crystal & space group & system & functional & remark & result \\
\hline
RhPt2Bi4 & C2/m & - & PET-MAD-S 1.6 (machine-learned potential) & - & volume per atom 24.4 Å^3/atom \\
tetragonal Ga$_{4}$GeSb$_{2}$Te & I$\bar{4}$2m, #121 & (100) surface, 15.1 Å thick film & N12 & - & ionisation energy 3.98 eV \\
B2 PdAl & - & substitutional W on the Pd site (W$_{Pd}$), substituted fraction x = 1/16 & HSE12s & - & density of electronic states g(E) within roughly 0.4 eV on either side of the Fermi level 0.283 states/eV per atom \\
tetragonal Si$_{7}$C & I$\bar{4}$2m, #121 & neutral interstitial C (C$_{i}$), silicon-rich, 32 atoms/cell & SCAN & doubtful: it includes the strain energy of another functional's geometry & E$_{form}$ 2.25 eV \\
hexagonal SrPdP & P6$_{3}$/mmc, #194 & (11$\bar{2}$0) surface, 4.1 Å thick film & BLYP & doubtful: it includes the strain energy of another functional's geometry & surface formation energy 0.70 J m-2 \\
monoclinic RhBi$_{4}$ & C2/m, #12 & neutral interstitial N (N$_{i}$), rhodium-rich, 30 atoms/cell & PBEsol & - & E$_{form}$ 2.05 eV \\
SrCaAg6 & Pmm2 & - & HSE06 & - & computed band gap 0.00 eV \\
Nb2Pd & I4/mcm & (100) surface, 9.5 Å film & LDA & doubtful: it includes the strain energy of another functional's geometry & surface formation energy 2.19 J m-2 \\
trigonal Ba$_{3}$Au$_{2}$Zn$_{2}$As$_{4}$ & P$\bar{3}$m1, #164 & neutral vacant As site (Va$_{As}$) (3-fold site), periodic cell with 33 atoms & PBEsol & - & computed energy of the lowest unoccupied state relative to the highest occupied state 0.000 eV \\
orthorhombic MoNi$_{5}$ & Cmmm, #65 & (100) surface, 7.1 Å thick film & SCAN+rVV10 & - & density of electronic states g(E) within roughly 0.2 eV on either side of the Fermi level 1.060 states/eV per atom \\
PdAgF4 & - & (100) film, about 11 Å thick ({110} on the underlying tetragonal axes) & PBEsol & - & workfunction 6.37 eV \\
cubic AlNbO$_{4}$ & F$\bar{4}$3m, #216 & neutral vacant Al site (Va$_{Al}$), periodic cell with 24 atoms & r2SCAN & - & total magnetization of the cell 3 Bohr magnetons; largest local spin magnetic moment μ$_{spin}$ 0.594 Bohr magnetons \\